First-principles data

Compound & Space group & System & Functional & Remark & Nb-rich equilibrium activation enthalpy of diffusion via V_N, with its most stable site as the zero of energy [eV] & Equilibrium activation energy for diffusion by the N vacancy mechanism, relative to its most stable site (N-rich limit) [eV] \\
\hline
niobium nitride (NbN) & P-6m2 & Ge solute, rich limits from the elemental reference phases or the onset of spontaneous vacancy formation, neglecting secondary compound phases & r²SCAN & this method missed its lab check; this route is in doubt & 5.62 & 12.59 \\